Computed values

At the r2SCAN+rVV10 level, the etch step *NH + HCl(g) → Cl (on 1 Ga) + *NH-H (HCl splitting its H-Cl bond; once the site has reacted with 1 HCl) on pristine GaN(10-10) (0.99 nm² supercell) shows a change in supercell dipole along the outward surface normal, from the pre-reaction surface to the post-reaction surface free of gaseous products of -0.18 e Å. At the r2SCAN+rVV10 level, the etch step (*N)2(*NH)Si(CH3) + H2O(g) → (*N)2(*NH)Si(OH) + CH4(g) (H2O replacing CH3) on β-Si3N4(0001) with surface group densities of 6.0 nm⁻² for NH2 and 6.0 nm⁻² for NH (1.50 nm² supercell) shows a change in supercell dipole along the outward surface normal, from the pre-reaction surface to the post-reaction surface free of gaseous products of -0.15 e Å. At the r2SCAN+rVV10 level, the etch step (*O)SiF3 + HF(g) + HF(g) → *OH + HF(g) + SiF4(g) (HF breaking the last Si-O back bond, with a second HF as the proton's relay; once the site has reacted with 2 HF) on α-cristobalite SiO2 (101) slab, NH2 coverage 4.9 nm⁻² (1.63 nm² supercell) (remark: the surface is metastable, as it has a lower form) shows a change in supercell dipole along the outward surface normal, from the pre-reaction surface to the post-reaction surface free of gaseous products of 0.13 e Å. According to r2SCAN+rVV10, the etch step (*Si)(*SiH)2Si(OH) + H2O(g) + NH3(g) → (*SiH)2Si(OH)2 + *SiH + NH3(g) (H2O breaking the Si-Si back bond, with NH3 as the proton's relay) on H-Si(110) surface with each top Si atom singly terminated (1.25 nm² supercell) has a change in supercell dipole along the outward surface normal, from the pre-reaction surface to the post-reaction surface free of gaseous products of 0.14 e Å.